Calculated properties

Task: estimate the r2SCAN+rVV10 result for Pb2As3O6Cl in Pnma, no. 62.
Answer: hole density of states mass 3.3 m_e, effective density of valence states at 300 K 1.5e+20 per cm³ and distance to the next valence band 0.00 eV

Q: What does r2SCAN+rVV10 give for C2H5N3NaO4PS in P-1?
A: The hole density of states mass is 17 m_e, the effective density of valence states at 300 K is 1.7e+21 per cm³ and the distance to the next valence band is 0.03 eV.

Task: estimate the r2SCAN+rVV10 result for Bi3PSe3 in P21/m, no. 11.
Answer: hole density of states mass 0.81 m_e, effective density of valence states at 300 K 1.8e+19 per cm³ and distance to the next valence band 0.03 eV

Q: What does r2SCAN+U+rVV10 give for MnRe2O8 (manganese(II) perrhenate) in C2/m, no. 12?
A: The hole density of states mass is 7.1 m_e, the effective density of valence states at 300 K is 4.7e+20 per cm³ and the distance to the next valence band of its spin is 0.03 eV.

Task: estimate the r2SCAN+rVV10 result for Re3Se4Cl in P-1, no. 2.
Answer: hole density of states mass 1.3 m_e, effective density of valence states at 300 K 3.6e+19 per cm³ and distance to the next valence band 0.03 eV

Task: estimate the r2SCAN+rVV10 result for C14H22Cd2N6O12 in P-1, no. 2.
Answer: hole density of states mass 11 m_e, effective density of valence states at 300 K 9.6e+20 per cm³ and distance to the next valence band 0.05 eV

Q: What does r²SCAN give for CuCN2 in Cmcm?
A: The hole density of states mass is 2.4 m_e, the effective density of valence states at 300 K is 9.6e+19 per cm³ and the distance to the next valence band of its spin is 0.00 eV.

Task: estimate the r2SCAN+rVV10 result for Tl(H2)(SH) in Pmc21.
Answer: hole density of states mass 1.1 m_e, effective density of valence states at 300 K 2.8e+19 per cm³ and distance to the next valence band 0.35 eV

Task: estimate the r2SCAN+rVV10 result for Ag4SBr2 in P21/m, no. 11.
Answer: hole density of states mass 2.4 m_e, effective density of valence states at 300 K 9.6e+19 per cm³ and distance to the next valence band 0.00 eV

Q: What does r2SCAN+rVV10 give for TeSe2 in C2/m, no. 12?
A: The hole density of states mass is 1.4 m_e, the effective density of valence states at 300 K is 4.1e+19 per cm³ and the distance to the next valence band is 1.07 eV.

Task: estimate the r2SCAN+rVV10 result for RbSnF3 in Pmmn.
Answer: hole density of states mass 5.5 m_e, effective density of valence states at 300 K 3.3e+20 per cm³ and distance to the next valence band 0.23 eV

Q: What does r2SCAN+rVV10 give for ordered HfSe1.5S1.5 in Pm, no. 6?
A: The hole density of states mass is 1.2 m_e, the effective density of valence states at 300 K is 3.2e+19 per cm³ and the distance to the next valence band is 0.21 eV.

Q: What does r2SCAN+U+rVV10 give for NiMn2Cl6 in C2/m, no. 12?
A: The hole density of states mass is 7.3 m_e, the effective density of valence states at 300 K is 4.9e+20 per cm³ and the distance to the next valence band of its spin is 0.00 eV.

Task: estimate the r2SCAN+rVV10 result for AlH2P3O10·2H2O in P2/c, no. 13.
Answer: hole density of states mass 6.1 m_e, effective density of valence states at 300 K 3.8e+20 per cm³ and distance to the next valence band 0.03 eV

Task: estimate the r2SCAN+rVV10 result for RuOBrCl in Imm2.
Answer: hole density of states mass 4.6 m_e, effective density of valence states at 300 K 2.5e+20 per cm³ and distance to the next valence band of its spin 0.00 eV

Task: estimate the r2SCAN+U+rVV10 result for LiCoBr3 in Ama2, no. 40.
Answer: hole density of states mass 3.9 m_e, effective density of valence states at 300 K 2e+20 per cm³ and distance to the next valence band of its spin 0.01 eV

Q: What does r2SCAN+rVV10 give for C6H8Li2O4 in P-1, no. 2?
A: The hole density of states mass is 10 m_e, the effective density of valence states at 300 K is 8.4e+20 per cm³ and the distance to the next valence band is 0.01 eV.

Task: estimate the r2SCAN+rVV10 result for NaCl5 in Cm, no. 8.
Answer: hole density of states mass 2.5 m_e, effective density of valence states at 300 K 9.9e+19 per cm³ and distance to the next valence band 0.14 eV

Q: What does r2SCAN+rVV10 give for CaICl (calcium chloride iodide) in C2/m, no. 12?
A: The hole density of states mass is 4.7 m_e, the effective density of valence states at 300 K is 2.6e+20 per cm³ and the distance to the next valence band is 0.01 eV.

Q: What does r2SCAN+rVV10 give for SiSb2 in Pbam?
A: The hole density of states mass is 0.72 m_e, the effective density of valence states at 300 K is 1.5e+19 per cm³ and the distance to the next valence band is 0.00 eV.

Q: What does r2SCAN+rVV10 give for Zn3Si4O10(OH)2 in P-1, no. 2?
A: The hole density of states mass is 12 m_e, the effective density of valence states at 300 K is 1e+21 per cm³ and the distance to the next valence band is 0.00 eV.

Task: estimate the r2SCAN+rVV10 result for Pd2AuF6 in C2/m, no. 12.
Answer: hole density of states mass 2.8 m_e, effective density of valence states at 300 K 1.2e+20 per cm³ and distance to the next valence band of its spin 0.31 eV

Q: What does r2SCAN+U+rVV10 give for FeHfBr6 in C2/c, no. 15?
A: The hole density of states mass is 8.3 m_e, the effective density of valence states at 300 K is 6e+20 per cm³ and the distance to the next valence band of its spin is 0.22 eV.

Q: What does r2SCAN+rVV10 give for CuClF4 in P2/c?
A: The hole density of states mass is 27 m_e, the effective density of valence states at 300 K is 3.5e+21 per cm³ and the distance to the next valence band of its spin is 0.00 eV.